## M-phase (P21/c) HfO$_2$ ($\bar{1}$11) film with 5 layers of metal ions and vacuum on both sides, 44 Å² surface cell, 3 HCl added to each of the top and bottom faces
r2SCAN+rVV10 results
remark: not checked against measurements
surface stress along the cell's 6.69 Å edge (positive if tensile): -2.82 N/m
surface stress perpendicular to the cell's 6.69 Å edge (positive if tensile): -3.02 N/m
magnitude of the shear surface stress along the cell's 6.69 Å edge: 0.38 N/m